DFT results

[PBE] SiO2, (001) thin film, approximately 7 Å thick, with S on the outermost O sites: nearest-neighbor distance averaged over all atoms = 1.675 Å, geometric thickness (center to center of the outermost atoms) = 7.757 Å, nearest-neighbour distance from a substitution site to the rest of the slab = 1.943 Å
[PBEsol] WMo intermetallic (P21/m), (001) surface plane, d_slab = 15.4 Å: nearest-neighbor distance averaged over all atoms = 2.627 Å, height difference between the highest and lowest nuclei in the film = 13.73 Å, minimum interatomic distance = 2.501 Å
[PBE] indium gallium phosphide (In2Ga3P5) (Cm), (010) surface plane, d_slab = 8.0 Å: nearest-neighbor distance averaged over all atoms = 2.401 Å, height difference between the highest and lowest nuclei in the film = 6.689 Å, minimum interatomic distance = 2.344 Å
[PBEsol] magnesium tin nitride (MgSnN2) (R3m), (11-20) surface plane, d_slab = 6.8 Å: nearest-neighbor distance averaged over all atoms = 2.011 Å, height difference between the highest and lowest nuclei in the film = 5.303 Å, minimum interatomic distance = 1.943 Å
[r2SCAN] Cd2ZnSSe2 (I-4m2), (100) surface, 10.5 Å film: nearest-neighbor distance averaged over all atoms = 2.474 Å, height difference between the highest and lowest nuclei in the film = 8.784 Å, minimum interatomic distance = 2.403 Å
[PBE] tantalum niobium carbide (TaNb2C3) (I4/mmm), (001) surface plane, d_slab = 13.4 Å: nearest-neighbor distance averaged over all atoms = 2.181 Å, height difference between the highest and lowest nuclei in the film = 11.27 Å, minimum interatomic distance = 2.080 Å
[PBEsol] tungsten manganese cobalt phosphide (WMnCo2P2) (Pmn21), (100) surface plane, d_slab = 3.5 Å: nearest-neighbor distance averaged over all atoms = 2.300 Å, height difference between the highest and lowest nuclei in the film = 2.323 Å, minimum interatomic distance = 2.217 Å
[PBEsol] indium gallium aluminum phosphide (InGaAlP3) (Imm2), (010) surface plane, d_slab = 5.9 Å: nearest-neighbor distance averaged over all atoms = 2.389 Å, height difference between the highest and lowest nuclei in the film = 4.501 Å, minimum interatomic distance = 2.340 Å
[PBEsol] rubidium manganese antimonide (RbMnSb) (P4/nmm), (100) surface plane, d_slab = 4.6 Å (remark: not the ground state): nearest-neighbor distance averaged over all atoms = 2.921 Å, height difference between the highest and lowest nuclei in the film = 3.394 Å, minimum interatomic distance = 2.610 Å
[PBEsol] InGa2PSb2(010) surface (Imm2), d_slab = 8.6 Å: nearest-neighbor distance averaged over all atoms = 2.555 Å, height difference between the highest and lowest nuclei in the film = 7.193 Å, minimum interatomic distance = 2.438 Å
[PBEsol] β-GaN(110) surface, d_slab = 8.0 Å: nearest-neighbor distance averaged over all atoms = 1.902 Å, height difference between the highest and lowest nuclei in the film = 6.441 Å, minimum interatomic distance = 1.844 Å
[PBE] Zr2TiC3 (Immm), (001) surface, 4.9 Å film: nearest-neighbor distance averaged over all atoms = 2.213 Å, height difference between the highest and lowest nuclei in the film = 3.064 Å, minimum interatomic distance = 2.194 Å
[r2SCAN] scandium aluminum nitride (ScAlN2) (Cm), (010) surface plane, d_slab = 10.1 Å: nearest-neighbor distance averaged over all atoms = 1.901 Å, height difference between the highest and lowest nuclei in the film = 8.688 Å, minimum interatomic distance = 1.802 Å
[PBEsol] bismuth niobium telluride (BiNbTe4) (Pmn21), (100) surface plane, d_slab = 3.8 Å: nearest-neighbor distance averaged over all atoms = 2.669 Å, height difference between the highest and lowest nuclei in the film = 2.935 Å, minimum interatomic distance = 2.605 Å
[PBEsol] palladium nickel germanide (PdNiGe) (P4/nmm), (001) surface plane, d_slab = 6.2 Å: nearest-neighbor distance averaged over all atoms = 2.465 Å, height difference between the highest and lowest nuclei in the film = 4.059 Å, minimum interatomic distance = 2.414 Å
[PBEsol] NiCu5 intermetallic (Cmmm), (010) surface plane, d_slab = 15.9 Å: nearest-neighbor distance averaged over all atoms = 2.480 Å, height difference between the highest and lowest nuclei in the film = 14.09 Å, minimum interatomic distance = 2.452 Å